{"formula": "amorphous HfO2 with 6.7 OH per 100 Å² of surface", "case": "reaction Hf(NEtMe)4 → HfC12H32N4(H)* (in which the surface's O-H bond parts, with what it took from the surface in brackets; Hf(NEtMe)4 = tetrakis(ethylmethylamido)hafnium) at a full inhibitor layer of trimethoxy(propyl)silane (bound by Si(nPr)(OMe)3 + H* → SiC5H13O2* + CH4O; 2.5 per nm²), less one molecule per cell,, surface cell area 1.19 nm², p = 10 Pa", "xc": "transition-state theory on ωB97M-V//r²SCAN+rVV10", "remark": "not checked against measurements; crowded by its periodic images; one patch of a glass that a learned potential made; the product can fall back, so it assumes a further step that takes 1 s; with estimated vibrations", "common logarithm of the net per-site reaction rate in s⁻¹ at 150 °C, competition from other reactions ignored": -7.4, "common logarithm of the net per-site reaction rate in s⁻¹ at 250 °C, competition from other reactions ignored": -9.5, "common logarithm of the net per-site reaction rate in s⁻¹ at 350 °C, competition from other reactions ignored": -10.9}
{"formula": "Cu (100), bare", "case": "reaction [C4H9S]* + Ru(EtCp)2 → EtCp* + [C4H9S]Ru(EtCp) (Ru(EtCp)2 = bis(ethylcyclopentadienyl)ruthenium) at a full inhibitor layer of butanethiol (bound by BuSH → C4H9S* + ½ H2; 5.9 per nm²), less one molecule per cell,, 1.01 nm² surface unit cell", "xc": "optB88-vdW//r²SCAN+rVV10", "remark": "not checked against measurements; a higher saddle may lie on the way; an inhibitor lifts off the surface, over an unknown barrier; from a constrained structure, not a true saddle; includes a rearrangement of the surface; the reference layer relaxed to a lower form; the top may be a constrained point on the way into the layer", "apparent activation energy relative to the separated reactants [eV]": 2.31}
{"formula": "methylated amorphous SiO2 (a model of SiOCH), with 2.8 Si-CH3 and 1.4 OH per nm², carrying the product of O-H* + Mo(C6H6)2 → O-Mo(C6H6)(C6H6·H)*", "case": "reaction Mo(C6H6)(C6H6·H)* + H2 → Mo(C6H6·H)(H2)* + C6H6 (with the co-reactant's H-H bond parted), surface cell area 1.45 nm², p = 10 Pa", "xc": "transition-state theory on HSE06-D3(BJ)//r²SCAN+rVV10", "remark": "not checked against measurements; a lower path may exist; one patch of a glass that a learned potential made; the slab may have a lower form", "k_B T² d ln k/dT for the reaction from the adsorbed state at 250 °C [eV]": 0.84, "log10 of the rate constant from the adsorbed state in s⁻¹ at 250 °C": 3.1, "lg of the reactive collision probability at the surface at 250 °C": -9.5}
{"formula": "hydroxyl-covered hexagonal La2O3(0001) (OH coverage 10.0 nm⁻²)", "case": "reaction MoCl5 → MoCl4* + Cl*, 1.20 nm² surface unit cell", "xc": "r²SCAN+rVV10", "remark": "other bonds change too; the slab has a lower form; the surface has many forms, and lower ones may exist", "Mo–O separation at the saddle point for the bond that forms [Å]": 1.72, "Cl–La separation at the saddle point for the bond that forms [Å]": 3.05, "Mo–Cl separation at the saddle point for the bond that breaks [Å]": 3.28, "lower limit of the transition-state imaginary frequency [1/cm]": 76, "ZPE correction to the transition-state energy, relative to the separated reactants [eV]": 0.07}
{"formula": "W(110) + (2×1)-O(3-fold hollow) at θ = 1/2", "case": "reaction Ru(tmm)(CO)3 → Ru(tmm)(CO)2* + CO* (Ru(tmm)(CO)3 = tricarbonyl(trimethylenemethane)ruthenium), 1.13 nm² surface unit cell", "xc": "RPBE//r²SCAN+rVV10", "remark": "not checked against measurements", "reaction energy from the separated reactants to the adsorbed products [eV]": 1.25}
{"formula": "bare TaN(100), cubic phase, distorted", "case": "bis(ethylbenzene)molybdenum adsorbed, surface cell area 1.54 nm², p = 10 Pa", "xc": "transition-state theory on optB88-vdW//r²SCAN+rVV10", "remark": "not checked against measurements; a structure isn't fully relaxed; its electronic state is in doubt; the adsorbed molecule has a nearly broken bond; the ideal slab's distortion is peculiar to this cell", "log10 of the equilibrium site occupancy (fraction of sites) by the intact molecule at 250 °C, neglecting reactions": -1.2}
{"formula": "pristine TiN(100)", "case": "reaction Y(MeCp)3 → Y(MeCp)2* + MeCp* (Y(MeCp)3 = tris(methylcyclopentadienyl)yttrium) at a full inhibitor layer of aniline (bound by aniline → C6H6N* + ½ H2; 4.5 per nm²), 1.78 nm² surface unit cell", "xc": "rev-vdW-DF2//r²SCAN+rVV10", "remark": "not checked against measurements; a surface atom is drawn up, over an unknown barrier; from a constrained structure, not a true saddle; its electronic state is in doubt", "apparent activation energy relative to the separated reactants [eV]": 5.00, "E_a from the adsorbed state [eV]": 5.48, "E_TS(inhibited) − E_TS(uninhibited), each at its best site [eV]": 5.37}
{"formula": "a-WO3 surface (4.1 OH nm⁻²) representing the native oxide of tungsten", "case": "reaction O-H* + MoO2Cl2 → O-MoO2Cl* + HCl at a full inhibitor layer of butylphosphonic acid (bound by BuPO3H2 + OH* → PC4H10O3* + H2O; 1.4 per nm²), 1.46 nm² surface unit cell", "xc": "ωB97M-V//r²SCAN+rVV10", "remark": "not checked against measurements; an unconfirmed saddle; one patch of a glass that a learned potential made", "apparent activation energy relative to the separated reactants [eV]": -0.16, "E_a from the adsorbed state [eV]": 0.55, "E_TS(inhibited) − E_TS(uninhibited), each at its best site [eV]": 0.05}
{"formula": "Si(100)-(2×1), with one OH and one H on each dimer, and every OH on the same side of the row", "case": "tetrakis(dimethylamido)hafnium adsorbed on a full inhibitor layer of (dimethylamino)trimethylsilane (bound by SiMe3(NMe2) + H* → SiC3H9* + C2H7N; 3.4 per nm²), 1.18 nm² cell", "xc": "transition-state theory on ωB97M-V//r²SCAN+rVV10", "remark": "not checked against measurements; with estimated vibrations", "base-10 logarithm of the rate constant for desorption of the intact molecule in s⁻¹ at 150 °C": 12.5}
{"formula": "Ru (0001), bare", "case": "reaction [C4H9S]* + Hf(MeCp)2Me2 → Me* + [C4H9S]Hf(MeCp)2Me (Hf(MeCp)2Me2 = dimethylbis(methylcyclopentadienyl)hafnium) at a full inhibitor layer of butanethiol (bound by BuSH → C4H9S* + ½ H2; 5.7 per nm²), less one molecule per cell,, surface cell area 1.57 nm², p = 10 Pa", "xc": "transition-state theory on optB88-vdW//r²SCAN+rVV10", "remark": "not checked against measurements; from a constrained structure, not a true saddle; with estimated vibrations", "log10 of the rate constant from the adsorbed state in s⁻¹ at 250 °C": -31.4}
{"formula": "wurtzite CoO(0001) with 5.7 bridging OH per nm² (a model of cobalt's native oxide)", "case": "HfCl4 adsorbed on a full inhibitor layer of butylphosphonic acid (bound by BuPO3H2 → PC4H10O3* + H*; 2.8 per nm²), less one molecule per cell,, 1.40 nm² cell", "xc": "transition-state theory on HSE06-D3(BJ)//r²SCAN+rVV10", "remark": "not checked against measurements; with estimated vibrations", "Arrhenius activation energy of molecular desorption at 250 °C [eV]": 3.22, "base-10 logarithm of the rate constant for desorption of the intact molecule in s⁻¹ at 150 °C": -20.4, "base-10 logarithm of the rate constant for desorption of the intact molecule in s⁻¹ at 250 °C": -13.1, "base-10 logarithm of the rate constant for desorption of the intact molecule in s⁻¹ at 350 °C": -8.1}
{"formula": "Mo (110), bare", "case": "reaction CoCp(CO)2 → Co(C5H5)(CO)* + CO* (CoCp(CO)2 = dicarbonyl(cyclopentadienyl)cobalt), 1.12 nm² surface unit cell", "xc": "RPBE//r²SCAN+rVV10", "remark": "r2SCAN+rVV10 missed its lab check on barriers", "apparent activation energy relative to the separated reactants [eV]": -1.92}